Calculated properties

- CdAg3 (I4/mmm): PET-MAD-S 1.6 (machine-learned potential) volume 18.1 Å³/atom
- Ba$_2$SnTiO$_6$ (P4/mmm, No. 123), +1% [100] uniaxial strain: PBEsol0 theoretical smallest direct gap 4.202 eV
- NbTi$_3$O$_8$ (Pmm2, No. 25), -1.2% equibiaxial strain in (010): DFT (PBE) volume 17.6 Å³/atom
- Ta$_3$V$_7$Ge$_6$ (P$\bar{6}$2m, No. 189), (10$\bar{1}$0)-plane biaxial strain: +4.5%, cell clamped out of plane: DFT (PBE) density of states within about 0.4 eV of the Fermi level 0.802 states/eV per atom, energy relative to the unstrained cell 69.13 meV/atom, mean in-plane stress, positive in tension 14.49 GPa
- Ga$_2$TeSe (P$\bar{6}$m2, No. 187), +0.8% [1$\bar{1}$00] uniaxial strain: PBE+D3(BJ) lattice constant a 3.955 Å, lattice constant c 16.24 Å, density 5.249 g/cm³, mean distance to the nearest neighbour 2.513 Å, shortest distance from Te to its first shell of neighbours 2.642 Å, longest distance from Te to its first shell of neighbours 2.646 Å
- ZrAlInC (P-6m2): LAK density of states within about 0.2 eV of the Fermi level 0.520 states/eV per atom
- Ti$_4$PdNi$_3$Si$_4$ (Pm, No. 6): r2SCAN+rVV10 theoretical band gap 0.00 eV
- zirconium silicon sulfide (P4/nmm, No. 129): DFT (PBEsol) shear modulus (Hill average) 95.02 GPa, Young's modulus (Hill average) 232.9 GPa, elastic constant C11 265.4 GPa, elastic constant C12 88.96 GPa, elastic constant C13 80.02 GPa, elastic constant C33 244.6 GPa
- Zn$_2$SSe (P$\bar{4}$m2, No. 115), -1% [100] uniaxial strain: DFT (PBEsol) lattice constant c 5.531 Å, density 4.852 g/cm³, mean distance to the nearest neighbour 2.355 Å, shortest distance from Zn to its first shell of neighbours 2.332 Å, longest distance from Zn to its first shell of neighbours 2.424 Å
- Y$_5$Ni$_2$Sb (I4/mcm, No. 140): DFT (PBE) lattice constant a 7.653 Å, lattice constant c 13.38 Å
- Ru4GeSi3 (R3), -0.75% uniaxial strain along [0001]: DFT (PBE) mean transverse strain 0.179 %
- NbWMo$_2$S$_8$ (P3m1, No. 156): GFN1-xTB (tight binding) bulk modulus 56 GPa
- NaInClBr (Amm2, No. 38): rev-vdW-DF2 mean electron mass 0.41 m_e
- HfOs2 (P63/mmc), -0.75% uniaxial strain along [11-20]: DFT (PBE) density of states within about 0.4 eV of the Fermi level 0.887 states/eV per atom, energy relative to the unstrained cell 0.882 meV/atom, uniaxial stress, positive in tension -2.232 GPa
- BaSrTiHfO$_6$ (I$\bar{4}$, No. 82), +2% equibiaxial strain in (110): PET-MAD-S 1.6 (machine-learned potential) energy relative to the unstrained cell 10.46 meV/atom, mean in-plane stress, positive in tension 5.800 GPa
- Y$_2$Sc$_2$AlN$_5$ (R3m, No. 160): DFT (PBEsol) lattice constant a 3.232 Å, lattice constant c 39.28 Å, density 5.114 g/cm³, mean distance to the nearest neighbour 2.260 Å